Computed values

At the MACE-MPA-0+D3(BJ) (machine-learned potential) level, AgCdInSe3 [Cm] shows a formation energy from the elements of -0.44 eV/atom.
According to HSE06, half-Heusler CoNbGe (remark: doubtful: it includes the strain energy of another functional's geometry) has a formation energy from the elements of -0.44 eV/atom.
At the r2SCAN level, Ta2TiO6 [P42/mnm] shows a formation energy from the elements of -3.04 eV/atom.
According to HSE06, tetragonal Zn3Se2Te [I-4m2] has a formation energy from the elements of -0.77 eV/atom.
At the mBEEF level, monoclinic La4N2O3 [C2/m] (remark: doubtful: it includes the strain energy of another functional's geometry) shows a formation energy from the elements of -2.72 eV/atom.
According to PET-OMat-S (machine-learned potential), rhombohedral Zr3N2 [R3m] has a formation energy from the elements of -1.43 eV/atom.
According to SevenNet-0+D3(BJ) (machine-learned potential), Sc2BiSbTe6 [Pm] has a formation energy from the elements of -0.71 eV/atom.
At the r2SCAN level, tetragonal AuRh2Y2 [P4/mbm] shows a formation energy from the elements of -0.85 eV/atom.
According to PBEsol, Cs4Rb4TeSe3 [I4mm] has a formation energy from the elements of -1.05 eV/atom.
According to r2SCAN, tetragonal Ag6GeSO8 [I4_1/amd] has a formation energy from the elements of -0.89 eV/atom.
According to PET-OMAD-S (machine-learned potential), Pd2Al [Pnma] has a formation energy from the elements of -0.84 eV/atom.
According to r2SCAN, LaCoAs2 [P4/nmm] (remark: doubtful) has a formation energy from the elements of -0.92 eV/atom.
According to PBEsol, orthorhombic AlZnNO [Pca2_1] has a formation energy from the elements of -1.56 eV/atom.
At the PBEsol level, orthorhombic B4AlSb3As2 [Imm2] shows a formation energy from the elements of 0.29 eV/atom.
At the r2SCAN level, orthorhombic SnGe6SeS4Te2 [Imm2] shows a formation energy from the elements of -0.12 eV/atom.
At the PET-OMat-S (machine-learned potential) level, orthorhombic ZnCdMgSe3 [Imm2] shows a formation energy from the elements of -0.85 eV/atom.
At the r2SCAN level, ThCd2 [P6/mmm] shows a formation energy from the elements of -0.21 eV/atom.
At the HSE06 level, TiNbNi2 [Imma] shows a formation energy from the elements of -0.25 eV/atom.
At the r2SCAN level, In2SeS [P2/m] (remark: doubtful: it includes the strain energy of another functional's geometry) shows a formation energy from the elements of -0.65 eV/atom.
At the r2SCAN+D3(BJ)-ATM level, monoclinic ordered Si0.75Ge0.25S [Cm] (remark: doubtful: it includes the strain energy of another functional's geometry) shows a formation energy from the elements of -0.49 eV/atom.
According to SCAN, a sheet of TaS2H [R3m] (1 layer) (remark: doubtful: it includes the strain energy of another functional's geometry) has a formation energy from the elements of -0.95 eV/atom.
According to PBEsol, orthorhombic Co5WTa6 [Immm] (remark: not the ground state) has a formation energy from the elements of -0.09 eV/atom.
At the MACE-MPA-0 (machine-learned potential) level, orthorhombic Ga2AgPd6 [Fmmm] shows a formation energy from the elements of -0.40 eV/atom.
According to HSE06, Sc2InS [R-3m] (remark: doubtful: it includes the strain energy of another functional's geometry) has a formation energy from the elements of -1.29 eV/atom.